{"compound": "diamond cubic Si", "space_group": "Fd-3m", "system": "C on Si's site next to interstitial Cr, charge 0, spin 2, about Cs symmetry, nucleus: Si with 3 Si at 2.31 to 2.36 Å and 1 Cr at 2.39 Å, 2.39 Å from the atom with the most spin", "method": "PBEsol on HSE06 geometries", "remark": "the isotropic part lacks core polarization", "²⁹Si a_iso [MHz]": 21.4, "anisotropic ²⁹Si hyperfine constant b (A∥ = a + 2b) [MHz]": 2.33}